Formula & Space group & System & Method & a [angstrom] & Lattice parameter c [angstrom] \\
\hline
BN & No. 156 & (0001) biaxial strain, ε$_∥$ = +1% & rev-vdW-DF2 & 2.536 & 6.478 \\